Calculated properties

We ran r2SCAN (VASP) on V substituting for Si at the (0001) single Shockley-type stacking fault, (3,1) in Zhdanov notation, in SiC (space group #186) (4H polytype, Zhdanov notation read towards the Si face, charge state +1) (remark: not checked against measurements; uncertain by about 0.005 eV from the potential step across the fault) and found that its segregation energy (on the site nearest the fault plane, negative if bound, from the bulk's cubic site, from the side of the polar fault on which the guest's energy is lower) is 0.041 eV and its segregation energy (on the lowest site near the fault, negative if bound, from the bulk's cubic site, from the side of the polar fault on which the guest's energy is lower) is 0.005 eV.
When Si_Ru at the (111) CTB in Ru (space group #225) is calculated with r2SCAN (remark: not checked against measurements; the reference site may not be converged), the segregation energy (on the site nearest the fault plane, negative if bound) is 0.034 eV and the segregation energy (on the lowest site near the fault, negative if bound) is -0.026 eV.